[HSE06+D3] Tl₃AsTeS₂ (space group P2₁2₁2₁, No. 19): theoretical minimum vertical gap between the valence and conduction bands = 1.52 eV, crystal density = 7.53 g/cc, energy above the convex hull of competing phases = 19 meV per atom
[r²SCAN+U] CeSr₂O₄ (space group Pbam, No. 55): theoretical minimum vertical gap between the valence and conduction bands = 2.80 eV